Relaxed structures from a DFT study of the aqueous equilibrium [Ru(OH)4(H2O)2] + C2H5NO2 ⇌ [Ru(C2H4NO2)(OH)3(H2O)] + 2 H2O; ligand, in any protonation state: glycinate

They can include metastable forms and fragments. Learned potentials proposed many of the starting structures.

A dissolved species (2 C, 9 H, 1 N, 6 O and 1 Ru atoms, triplet), relaxed in B3LYP-D4 in a continuum of water:
19
pbc="F F F"
Ru -0.441 -0.239 0.519
N 0.086 1.021 -1.023
C 1.493 0.767 -1.428
C 1.973 -0.614 -0.989
O 1.262 -1.218 -0.084
O 3.01 -1.085 -1.457
H -0.041 2.005 -0.768
H -0.548 0.837 -1.806
H 1.611 0.876 -2.514
H 2.143 1.505 -0.936
O -2.06 0.675 1.092
O 0.683 0.8 1.708
O -1.408 -1.357 -0.74
O -0.88 -1.596 2.113
H -2.245 1.466 0.561
H 0.18 1.471 2.197
H -2.362 -1.181 -0.727
H -1.823 -1.614 2.354
H -0.633 -2.519 1.929

A dissolved species (2 C, 11 H, 1 N, 7 O and 1 Ru atoms, triplet), relaxed in B3LYP-D4 in a continuum of water:
22
pbc="F F F"
Ru 0.475 -0.806 -0.019
N -0.021 0.789 1.214
C -0.27 2.127 0.634
C -1.58 2.258 -0.152
O -2.406 1.292 -0.142
O -1.763 3.354 -0.722
H 0.757 0.871 1.878
H -0.835 0.51 1.774
H 0.573 2.402 -0.011
H -0.316 2.859 1.457
O 0.274 -2.008 1.486
O 2.317 -0.453 0.424
O 0.522 0.263 -1.624
O -1.573 -1.099 -0.425
O 0.974 -2.512 -1.244
H -0.632 -2.353 1.558
H 2.902 -1.089 -0.022
H 1.365 0.732 -1.735
H -2.008 -0.18 -0.342
H -1.759 -1.441 -1.314
H 1.612 -2.291 -1.946
H 1.389 -3.226 -0.728

A dissolved species (2 C, 9 H, 1 N, 6 O and 1 Ru atoms, triplet), relaxed in B3LYP-D4 in a continuum of water:
19
pbc="F F F"
Ru 0.475 0.436 -0.179
N -1.214 -0.642 -0.65
C -1.52 -1.604 0.439
C -0.852 -1.213 1.756
O 0.111 -0.342 1.687
O -1.205 -1.747 2.808
H -1.107 -1.128 -1.545
H -1.985 0.023 -0.767
H -2.604 -1.697 0.584
H -1.125 -2.592 0.162
O 0.677 1.095 -2
O -0.629 1.942 0.349
O 1.557 -1.134 -0.528
O 2.235 1.496 0.422
H 1.453 1.67 -2.097
H -0.754 2.577 -0.375
H 1.872 -1.167 -1.446
H 2.342 2.367 0.002
H 2.274 1.659 1.381

A dissolved species (2 C, 9 H, 1 N, 6 O and 1 Ru atoms, triplet), relaxed in B3LYP-D4 in a continuum of water:
19
pbc="F F F"
Ru 0.417 -0.768 0.242
N 0.159 0.806 -1.184
C -0.319 2.033 -0.511
C -1.001 1.706 0.811
O -1.699 2.539 1.388
O -0.765 0.52 1.294
H 1.044 0.986 -1.666
H -0.509 0.514 -1.904
H 0.542 2.675 -0.275
H -1.004 2.606 -1.152
O 2.033 0.1 0.792
O -1.387 -1.733 -0.404
O 0.591 -1.959 1.79
O 1.298 -1.887 -1.038
H 2.391 -0.368 1.567
H -2.048 -1.182 -0.857
H -1.87 -2.215 0.29
H -0.137 -2.599 1.835
H 2.263 -1.772 -1.017

A dissolved species (2 C, 9 H, 1 N, 6 O and 1 Ru atoms, singlet), relaxed in B3LYP-D4 in a continuum of water:
19
pbc="F F F"
Ru -1.014 0.216 0.011
N 0.621 -0.519 1.077
C 2 -0.171 0.668
C 2.512 -0.953 -0.548
O 1.735 -1.789 -1.101
O 3.691 -0.715 -0.896
H 0.539 -1.541 1.122
H 0.485 -0.195 2.04
H 2.687 -0.373 1.504
H 2.051 0.905 0.452
O -2.087 -0.494 1.35
O -0.667 -0.792 -1.488
O -0.31 1.93 0.15
O -2.783 0.893 -1.011
H 0.206 -1.278 -1.374
H -3.03 -0.32 1.163
H -0.888 2.602 -0.261
H -3.017 1.829 -0.882
H -2.733 0.765 -1.974

A dissolved species (2 C, 11 H, 1 N, 7 O and 1 Ru atoms, singlet), relaxed in B3LYP-D4 in a continuum of water:
22
pbc="F F F"
Ru 0.701 0.489 0.046
N -0.567 -1.096 0.514
C -1.802 -1.333 -0.262
C -1.564 -1.965 -1.637
O -2.584 -2.15 -2.342
O -0.38 -2.282 -1.96
H -0.831 -0.949 1.494
H -0.007 -1.955 0.512
H -2.459 -2.015 0.302
H -2.339 -0.384 -0.385
O 1.325 -0.309 -1.493
O -0.761 1.544 -0.562
O 1.845 -0.205 1.404
O 0.022 1.602 1.937
O 2.012 2.139 -0.405
H 0.795 -1.134 -1.691
H -0.451 2.433 -0.811
H 2.625 0.361 1.538
H -0.928 1.806 1.898
H 0.146 1.06 2.733
H 2.599 2.4 0.325
H 2.601 1.944 -1.155

A dissolved species (2 C, 9 H, 1 N, 6 O and 1 Ru atoms, singlet), relaxed in B3LYP-D4 in a continuum of water:
19
pbc="F F F"
Ru 0.775 -0.188 -0.445
N -1.074 0.651 0.353
C -1.684 -0.355 1.248
C -1.162 -1.766 0.988
O -0.084 -1.884 0.279
O -1.747 -2.738 1.478
H -1.707 0.876 -0.416
H -0.901 1.52 0.861
H -1.434 -0.116 2.292
H -2.78 -0.358 1.163
O -0.281 -0.213 -2.037
O 1.326 0.288 1.326
O 2.292 -1.151 -1.033
O 1.698 1.554 -1.269
H -0.994 -0.874 -1.992
H 1.83 1.119 1.36
H 2.948 -0.567 -1.456
H 1.773 2.31 -0.66
H 1.208 1.892 -2.039

A dissolved species (2 C, 11 H, 1 N, 7 O and 1 Ru atoms, singlet), relaxed in B3LYP-D4 in a continuum of water:
22
pbc="F F F"
Ru 0.826 0.404 -0.028
N -0.635 -1.017 0.416
C -2.005 -0.881 -0.129
C -2.133 -1.276 -1.605
O -3.275 -1.159 -2.107
O -1.105 -1.712 -2.205
H -0.707 -1.028 1.438
H -0.277 -1.944 0.159
H -2.686 -1.529 0.444
H -2.344 0.155 0.001
O 0.971 -0.13 -1.785
O -0.492 1.773 -0.09
O 2.162 -0.632 0.853
O 0.734 1.168 2.137
O 2.337 1.884 -0.449
H 0.274 -0.816 -1.999
H -0.07 2.641 -0.224
H 1.825 -1.427 1.301
H -0.171 1.43 2.376
H 0.993 0.49 2.783
H 3.14 1.761 0.088
H 2.638 1.845 -1.373

A dissolved species with 12 outer waters (2 C, 33 H, 1 N, 18 O and 1 Ru atoms, triplet), relaxed in B3LYP-D4 in a continuum of water:
55
pbc="F F F"
Ru 0.544 0.559 0.721
N 1.462 1.921 -0.534
C 2.865 1.501 -0.753
C 3.032 -0.004 -0.57
O 2.091 -0.613 0.091
O 4.031 -0.582 -0.997
H 1.415 2.871 -0.156
H 0.978 1.95 -1.451
H 3.209 1.794 -1.754
H 3.513 1.99 -0.011
O -0.953 1.694 1.299
O 1.707 1.184 2.15
O -0.457 -0.134 -0.795
O -0.212 -0.907 2.014
H -0.863 2.608 0.945
H 1.246 1.744 2.796
H -1.299 0.343 -0.953
H -1.144 -0.758 2.312
H -0.084 -1.869 1.774
O 2.922 -3.227 1.845
H 3.046 -2.362 2.313
H 3.283 -3.895 2.446
O -2.624 0.068 2.646
H -2.167 0.872 2.294
H -2.829 0.246 3.576
O 0.274 -3.453 1.423
H 1.261 -3.448 1.568
H -0.086 -4.061 2.086
O 0.482 2.06 -3.291
H -0.434 2.323 -3.051
H 0.452 1.094 -3.449
O -3.647 -1.367 0.411
H -3.356 -1.019 1.279
H -2.892 -1.907 0.085
O -1.932 2.982 -2.286
H -2.435 2.278 -1.812
H -2.584 3.467 -2.814
O -2.997 1.158 -0.565
H -2.442 1.408 0.207
H -3.343 0.262 -0.339
O 0.722 -0.745 -3.159
H 0.36 -0.544 -2.262
H 0.241 -1.561 -3.414
O -0.728 -3.178 -3.357
H -1.005 -3.082 -2.413
H -1.554 -3.167 -3.863
O 3.274 -0.819 3.116
H 2.688 -0.085 2.798
H 3.093 -0.892 4.065
O -1.373 -2.657 -0.715
H -0.819 -3.109 -0.045
H -0.991 -1.741 -0.742
O -0.66 4.107 -0.071
H -1.149 4.879 0.249
H -1.134 3.823 -0.887
